Within MACE-MPA-0 (machine-learned potential), Ga4 Sr1 Y1 (I-4m2, #119) is found to have a formation energy of -0.55 eV atom⁻¹.
Within HSE06, the point defect Ti_Sc (site 3 of 5) in Ga1 In1 N7 Sc5 (R3m, #160) (20% Ti) (remark: doubtful) is found to have a total spin magnetic moment of the cell of 0.125 μ_B and a largest single-site spin moment (m_max) of 0.090 μ_B.
Within MS1, Cd8 Lu1 S9 (Cm, #8) (close pair) is found to have a computed widest band gap in the vicinity of the Fermi level of 1.790 eV and a computed electronic gap between occupied and empty levels of 0.000 eV.
S3 Sc5 Se1 Si1 (Cm, #8) was studied in HSE06, where its DOS near EF (about ±0.4 eV) equals 0.348 states/eV per atom and its Sc5SiSe4–Sc5SiS4 mixing energy (I4/m endmembers as reference) equals 7.946 meV/atom.
TbAgTe2 (P-421m) was studied in mBEEF (remark: not the ground state; doubtful: it includes the strain energy of another functional's geometry), where its formation energy equals -1.03 eV atom⁻¹.
Within HSE06, copper(I) tetracyanoborate (P-43m, #215) is found to have a computed widest band gap in the vicinity of the Fermi level of 4.831 eV and a computed electronic gap between occupied and empty levels of 4.831 eV.
Within r2SCAN, NaRaIrH6 (F-43m) is found to have a computed Eg (direct) of 3.603 eV.
The (100) surface of RbICl (P-1) (4.6 Å film) was studied in HSE06, where its surface formation energy equals 0.14 J/m².
The point defect S_O in Ba2 Mo1 O6 Ti1 (I4/mmm, #139) (1 in 18) was studied in r2SCAN, where its DOS near EF (about ±0.4 eV) equals 0.361 states/eV per atom.
Within DD-r²SCANH, the point defect Se_Cl (site 2 of 2) in Br1 Cl3 Cs4 (Cmmm, #65) (1 in 12) is found to have a computed electronic gap between occupied and empty levels of 4.141 eV, a total spin magnetic moment of the cell of 1 μ_B and a largest single-site spin moment (m_max) of 0.523 μ_B.
Within r²SCAN+rVV10, a neutral Ba interstitial in BaIrPdO6 (P312) (27-atom cell, from the pure elements) is found to have a defect formation enthalpy ΔHf of -4.09 eV.
Within LDA, the point defect Sn_Tl in F6 Pd1 Tl2 (Fm-3m, #225) (1 in 8) (remark: doubtful: it includes the strain energy of another functional's geometry) is found to have a substitution energy E_sub of -0.36 eV.